Task: estimate the r2SCAN+rVV10 result for a C atom (in a molecule with no bond to the surface; bonded to H, 2 C and Ru; one of 5 alike) of intact adsorbed (2,4-dimethylpentadienyl)(ethylcyclopentadienyl)ruthenium on (101) face of alpha-cristobalite SiO₂ carrying 4.9 hydroxyls per square nanometre as single silanols (surface concentration Γ = 0.61 nm⁻²).
Answer: r(C-H) 1.08 Å, shortest C–C bond length 1.43 Å, longest C–C bond length 1.44 Å, r(C-Ru) 2.19 Å and z coordinate relative to the highest non-hydrogen atom of the slab without adsorbate 3.0 Å

Q: What does r2SCAN+rVV10 give for a C atom (bonded to 2 H, C and Si) of intact adsorbed Si(nPr)Cl3 on Ru(0001) with one hcp-bound O atom per four top-layer Ru atoms (2×2 periodicity) (surface concentration Γ = 0.99 nm⁻²) (remark: at best metastable, as a reacted form is lower)?
A: The r(C-H) is 1.10 Å, the bond length d(C-C) is 1.53 Å, the r(C-Si) is 1.85 Å and the z coordinate relative to the highest non-hydrogen atom of the slab without adsorbate is 2.5 Å.

Q: What does r2SCAN+rVV10 give for a C atom (in C4H10Al; bonded to 2 H, C and Al; one of 2 alike) of the adsorbed product of the step O-H* + AlEt3 → O-AlEt2* + C2H6 on hydroxylated α-Al₂O₃(0001) termination with 15.3 μ-OH/nm² (surface concentration Γ = 0.73 nm⁻²) (remark: the product may have lower forms)?
A: The r(C-H) is 1.10 Å, the bond length d(C-C) is 1.54 Å, the r(C-Al) is 2.00 Å and the z coordinate relative to the highest non-hydrogen atom of the slab without adsorbate is 2.7 Å.

Q: What does r2SCAN+rVV10 give for a C atom (in C4H10AlO; bonded to 3 H and C; one of 2 alike) of reacted AlMe2(OiPr) (split into C4H10AlO (on Mo and O) and CH3 (on Mo)) on Mo(110), with half a layer of O in threefold hollows (2×1) (coverage 0.89 per nm²) (remark: other products may be lower)?
A: The r(C-H) is 1.09 Å, the bond length d(C-C) is 1.51 Å and the z coordinate relative to the highest non-hydrogen atom of the slab without adsorbate is 2.9 Å.

Q: What does r2SCAN+rVV10 give for a C atom (in CH3In; bonded to 3 H and In) of reacted InMe3 (split into CH3In (on Si) and 2 × CH3 (on Si)) on clean Si(100)-p(2×2) with buckled dimers (surface concentration Γ = 0.85 nm⁻²) (remark: other products may be lower)?
A: The r(C-H) is 1.09 Å, the r(C-In) is 2.17 Å and the z coordinate relative to the highest non-hydrogen atom of the slab without adsorbate is 2.5 Å.

Task: estimate the r2SCAN+rVV10 result for a C atom (bonded to 3 H and O) of intact adsorbed SiMe3(OMe) on amorphous HfO₂ bearing 6.7 OH groups per square nanometer (surface concentration Γ = 0.84 nm⁻²) (remark: one small patch, and a learned potential made the glass).
Answer: r(C-H) 1.09 Å, r(C-O) 1.44 Å and z coordinate relative to the highest non-hydrogen atom of the slab without adsorbate -1.2 Å